According to PET-OMAD-S (machine-learned potential), monoclinic ordered Ge$_{0.5}$Si$_{4.5}$C in No. 6 (remark: without LO-TO splitting) has a top optical phonon of 736 cm⁻¹.